Formula, Symmetry, System, Theory, Remark, Result
Rb4ZnSb2, #166, -, PBEsol, -, Hill shear modulus 5.18 GPa; VRH-averaged elastic modulus E 13.64 GPa; elastic modulus C11 21.39 GPa; elastic modulus C12 7.67 GPa; elastic modulus C13 5.70 GPa
HfMo2CN2, I4mm, on the lattice of HfNb2CN2, PBEsol, -, "density of states within about 0.2 eV of the Fermi energy 0.475 states/eV per atom; Drude ħω_p (rms average over x, y and z) 5.660 eV; in-plane Drude plasma frequency 6.836 eV; Drude plasma energy ħω_p along the c axis 1.628 eV; directionally averaged resistivity–mean free path product 9.358 10⁻¹⁶ Ω m²; basal-plane resistivity scaling figure of merit (ρ_0λ) 6.429 10⁻¹⁶ Ω m²"
HfTi2O, #65, -, r2SCAN, -, "density of states within about 0.2 eV of the Fermi energy 0.472 states/eV per atom; average v_F 3.643 10⁵ m/s; Drude ħω_p (rms average over x, y and z) 3.818 eV; directionally averaged resistivity–mean free path product 14.73 10⁻¹⁶ Ω m²"
AlB4N5, #119, (001) plane strained biaxially by -1.5%, PBEsol, -, min. optical phonon freq. at Γ (imag. as negative) 237.7 1/cm; average high-frequency dielectric constant 4.787; polarization-averaged long-wavelength refractive index 2.188; optical birefringence (extraordinary minus ordinary) 0.030
MnReGa2Si2, #74, -, r2SCAN, -, atomic volume 13.0 Å³/atom
Ni5GaAs, P4/mmm, -, SevenNet-l3i5 (machine-learned potential), -, min. optical phonon freq. at Γ (imag. as negative) 113.2 1/cm
ScAlO3, P21/m, +1.5% biaxial strain in the (100) plane, r2SCAN, -, low-frequency dielectric constant 10.1
MgNaAgSnS4, I-4, -, vdW-DF3-opt2, -, CBM effective mass 0.21 mₑ
Bi3ScS3Te3, Pm, -, r2SCAN+D3(BJ), -, hole eff. mass (directional harmonic avg.) 0.291 mₑ
WCoAl5, #123, -, HSE06, -, min. optical phonon freq. at Γ (imag. as negative) 131.9 1/cm
CoWMo6, #12, -, HSE06, not the ground state, net magnetization 0.28 μB per atom
Cu2B2S3Se, C2, -1% biaxial strain in the (001) plane, r2SCAN, -, min. optical phonon freq. at Γ (imag. as negative) 87.24 1/cm; average high-frequency dielectric constant 8.120; polarization-averaged long-wavelength refractive index 2.850